When the (100) facet of Zn2Rh2Mg (P4/mbm) (13.8 Å slab) is calculated with GGA-PBEsol, the E_surf is 1.7 J m⁻². We ran HISS+SOC on the (0001) surface of SnSb3 (R-3m) (11.0 Å film) (remark: doubtful: it includes the strain energy of another functional's geometry) and found that its E_surf is 0.2 J m⁻². When the (010) facet of TiCuGe (Pnma) (3.8 Å slab) is calculated with PET-MAD-S 1.6 (machine-learned potential), the E_surf is 1.7 J m⁻². When the (110) facet of GaCuGe (F-43m) (6.1 Å slab) is calculated with GGA-PBEsol, the E_surf is 1.0 J m⁻². When the (001) facet of InY2N (Cmcm) (7.2 Å slab) is calculated with PET-OMat-S (machine-learned potential), the E_surf is 0.8 J m⁻². We ran HSE on the (100) facet of SrRbSb (P4/nmm) (5.6 Å slab) and found that its E_surf is 0.3 J m⁻². When the (10-10) facet of Al5V (P6322) (12.6 Å slab) is calculated with r2SCAN+D3(BJ) (remark: doubtful), the E_surf is 2.0 J m⁻². When the (010) facet of SnCu2Te3 (Imm2) (6.4 Å slab) is calculated with DFT-LDA (remark: doubtful: it includes the strain energy of another functional's geometry), the E_surf is 0.4 J m⁻². When the (001) facet of InCu2Pd8 (C2/m) (11.8 Å slab) is calculated with GGA-PBEsol, the E_surf is 2.0 J m⁻². We ran r²SCAN on the (11-20) surface of Rh2Sn3 (P63/mmc) (4.2 Å film) and found that its E_surf is 1.1 J m⁻². We ran r2SCAN+SOC on the (110) facet of ZnPt5Rh4 (P4/mmm) (5.8 Å slab) (remark: doubtful: it includes the strain energy of another functional's geometry) and found that its E_surf is 2.2 J m⁻². We ran SevenNet-l3i5 (machine-learned potential) on the (100) facet of VYGe (P4/nmm) (9.6 Å slab) and found that its E_surf is 1.4 J m⁻².